DFT results

Calculations on the (10-10) surface of Pd5Zn (P-62m) (8.2 Å film) with HSE06 hybrid DFT yield a workfunction of 4.64 eV.
With HSE06 hybrid DFT, we obtain for the (110) surface of YScCu (I4mm) (14.1 Å film) a workfunction of 2.99 eV.
Calculations on the ordered NiGa<sub>0.8</sub>Al<sub>0.2</sub> (110) surface (P4/mmm) (4.1 Å film) with HSEsol yield a workfunction of 4.90 eV.
With r2SCAN meta-GGA, we obtain for the (0001) surface of Mn (P63/mmc) (9.9 Å film) a workfunction of 5.21 eV. Experimentally, Mn (bcc) has a work function of 4.1 eV.
With DFT (PBEsol), we obtain for a (010) film of Pd6AuZn2 (about 11 Å thick ({001} on the underlying tetragonal axes), with Ni for the outermost Pd) a workfunction of 4.80 eV.
With DFT-LDA, we obtain for the HfAuAl (11-20) surface (P6<sub>3</sub>/mmc) (6.7 Å film) a workfunction of 4.56 eV.
Calculations on a thin film exposing the (101) face of Ti<sub>3</sub>Ir<sub>2</sub>Pt (about 11 Å thick ({301} on the underlying tetragonal axes), with Rh for the outermost Ir) with r2SCAN meta-GGA yield a workfunction of 4.03 eV.
With rVV10, we obtain for a 2D slab of ordered TiS<sub>0.5</sub>Te<sub>1.5</sub> (Pm) (1 layer) (remark: doubtful) a workfunction of 5.05 eV.
Calculations on the Ta<sub>5</sub>RhPt<sub>4</sub> (110) surface (P4/mmm) (7.9 Å film) with HSE06 hybrid DFT yield a workfunction of 4.60 eV.
Calculations on the (110) surface of Nb4VMn5 (P4/mmm) (8.5 Å film) with DFT (PBEsol) (remark: doubtful) yield a workfunction of 4.58 eV.
Calculations on a (101) film of SrRuGa (about 8 Å thick (on the ordered crystal's own axes)) with DFT-LDA yield a workfunction of 3.92 eV.
With PBEsol+U, we obtain for the (001) surface of VO (P4/nmm) (17.9 Å film) a workfunction of 2.70 eV.
With HSE06 hybrid DFT, we obtain for the Fe<sub>6</sub>PtNi<sub>2</sub> (100) surface (C2/m) (10.5 Å film) a workfunction of 3.62 eV.
Calculations on the YB<sub>2</sub>C (010) surface (Pbam) (3.4 Å film) with optB86b-vdW yield a workfunction of 3.02 eV.
Calculations on the PtCu<sub>3</sub> (100) surface (I4/mmm) (3.7 Å film) with DFT (PBEsol) yield a workfunction of 5.03 eV.
Calculations on the IrPt<sub>8</sub> (110) surface (I4/mmm) (17.6 Å film) with r²SCAN+SOC yield a workfunction of 5.64 eV.